Simulation summary

| Compound | Symmetry | System | Functional | Remark | Result |
|---|---|---|---|---|---|
| 4H-SiC | P63mc | Ge_Si-Al_Si, hh configuration (hexagonal Si site + hexagonal Si site), total magnetic moment 1 μB for q = 0 and 0 μB for q = -1 | HISS | the pair isn't bound at some charges | mass-weighted displacement ΔQ between the charge states (0/-1) 0.85 amu^½ Å; largest displacement of an atom between the charge states (0/-1) 0.09 Å |
| interstitial O atom in the vicinity of the a-HfO2/a-InGaZnO4 interface | - | 6.9 Å into amorphous InGaZnO4 from interface 2, bonded to 1 In + 1 O + 1 Zn at charge 0 and to 1 Ga + 3 Zn at charge -2 | hybrid DFT (HSE06) | one site in one model; the glass itself may hold the carrier; includes a wider rearrangement of the stack; the defect moves or rebonds away from this site; not converged with the cell's size; its depth differs with its charge; this method missed its lab check; includes rebonding | mass-weighted displacement ΔQ between the charge states (0/-2) 26.9 amu^½ Å |